Simulation summary

| crystal | space group | theory | result |
|---|---|---|---|
| trigonal dilithium hexafluorozirconate | - | r²SCAN+D4 | formation enthalpy -3.7 eV atom⁻¹ |
| Ge4 Sc5 | Pnma, orthorhombic | r²SCAN | mean atomic volume 20 A^3/atom |